Simulation summary

gas-phase dissociative electron attachment e⁻ + AlH(iBu) → Al(iBu) + H⁻ / r2SCAN-D4//ωB97X-D3(BJ) (remark: not checked against measurements) / 0 K thermochemical limit for the reaction: 1.61 eV
•Si≡Si3 defect near the HfO$_{2}$/Si(001) interface, 0.6 Å into the Si from interface 1, the upper (001) face of Si against HfO2, total charge 0, reaction: Si-H → bare Si + H in a nearby bond / HISS (remark: one path at one site in one model; the same calculation in HSE06 missed its lab check) / forward energy barrier: 2.67 eV
Hf–ligand bond cleavage in Hf(N(CH$_{3}$)$_{2}$)2* yielding Hf(N(CH$_{3}$)$_{2}$)* and N(CH$_{3}$)$_{2}$* on the Hf/N-terminated HfN(100) slab / optB88-vdW//rev-vdW-DF2 (remark: this method puts whole depositions too far uphill; the program warned about an electronic state) / reaction energy with each species adsorbed separately: 1.25 eV
hexagonal Zr$_{5}$AgIn$_{3}$ intermetallic (No. 193), r2SCAN lattice parameters and atomic positions / LAK + Boltzmann transport with a constant mean free path (remark: not checked against measurements) / orbital contribution to the transverse MR ratio (3-axis avg., B·λ = 100 T·nm): 4.6 % / orbital contribution to the transverse MR ratio (3-axis avg., B·λ = 1000 T·nm): 100 % / relative resistivity change from orbital motion in a longitudinal magnetic field, averaged over three axes at Bℓ = 100 T nm: 3.0 % / relative resistivity change from orbital motion in a longitudinal magnetic field, averaged over three axes at Bℓ = 1000 T nm: 43 %
dissociative electron attachment to gas-phase CF$_{2}$=CH giving F⁻ + C$_{2}$HF, parent molecule: 2,2-difluorovinyl radical / r2SCAN-D4//ωB97X-D3(BJ) (remark: not checked against measurements) / 0 K thermochemical limit for the reaction: -0.21 eV
gas-phase dissociative ionization e⁻ + SbHMe2 → SbMe2 + H⁺ + 2 e⁻ / B2GP-PLYP-D3(BJ)//ωB97X-D3(BJ) (remark: not checked against measurements) / 0 K thermochemical limit for the reaction: 16.30 eV
Cu (Fm-3m), Ta on Cu's site / PBEsol + defect scattering theory / residual resistivity increase per at.% of defects, dilute limit: 15.2 μΩ cm per at.%
OH⁻ attack on a GeH(SiH$_{3}$)(OH)-SiH$_{3}$ cluster representing SiGe with Ge–Si bond rupture in aqueous medium, microsolvated by 3 extra waters, 1 mol/L etchant, associative route / DLPNO-CCSD(T)/CBS//B3LYP-D4 plus ωB97M-V/SMD solvation (remark: this method missed its lab check; ωB97M-V's barriers for Ge and SiGe are far above those from measured etch rates) / largest free energy barrier at 25 °C measured from the reactants or any preceding minimum: 90.3 kJ mol⁻¹ / log10 of the pseudo-first-order Eyring rate constant per bond in s⁻¹ at 25 °C and 1 mol/L etchant: -3.0